Computed values

formula, space group, case, theory, remark, result
4H-SiC, P63mc, "As on Si's site next to Si on C's site, 4H polytype, charge 0, spin 1/2, on the hexagonal site of C and the quasi-cubic site of Si, about Cs symmetry, nucleus: C with 4 Si at 1.88 to 1.89 Å, 5.25 Å from the atom with the most spin", r2SCAN on HSE06 geometries, this charge is never the stable one; in a test radical the isotropic part was over 25% off the all-electron value, isotropic ¹³C hyperfine coupling constant 11.4 MHz; ¹³C anisotropic hyperfine parameter b (A∥ = a + 2b) 0.18 MHz
c-BN, -, "Be_B-C_N complex, charge -1, spin 1/2, about C3v symmetry, nucleus: C with 3 B at 1.55 Å and 1 Be at 1.82 Å, part of the defect and with the most spin", HSE06, -, isotropic ¹³C hyperfine coupling constant 39.7 MHz; ¹³C anisotropic hyperfine parameter b (A∥ = a + 2b) 62.3 MHz; net unpaired spin inside the atomic Voronoi polyhedron 0.562 electrons; l = 0 projected spin population in the atom's PAW sphere 0.017 electrons; p-orbital spin population in the atom's PAW sphere 0.347 electrons
C, Fd-3m, "Be_C-C_i complex, charge -1, spin 1/2, about C1 symmetry, nucleus: C with 4 C at 1.49 to 1.56 Å, 2.17 Å from the atom with the most spin", HSE06, this charge is never the stable one, isotropic ¹³C hyperfine coupling constant 41.9 MHz; ¹³C anisotropic hyperfine parameter b (A∥ = a + 2b) 4.17 MHz; net unpaired spin inside the atomic Voronoi polyhedron 0.035 electrons; l = 0 projected spin population in the atom's PAW sphere 0.006 electrons; p-orbital spin population in the atom's PAW sphere 0.018 electrons
ordered Hf0.5Zr0.5O2, Pc, "C_O-C_O complex, polar orthorhombic phase, Hf and Zr in alternate (001) planes, charge -1, spin 1/2, on the O site with 2 Hf and 2 Zr at a mean 2.19 Å and the O site with 2 Hf and 2 Zr at a mean 2.19 Å, about C1 symmetry, nucleus: C with 1 C at 1.46 Å, 2 Zr at 2.16 to 2.17 Å and 2 Hf at 2.33 to 2.48 Å, part of the defect, 1.46 Å from the atom with the most spin", r2SCAN on HSE06 geometries, this charge is never the stable one; in a test radical the isotropic part was over 25% off the all-electron value, isotropic ¹³C hyperfine coupling constant 9.98 MHz; ¹³C anisotropic hyperfine parameter b (A∥ = a + 2b) 16.7 MHz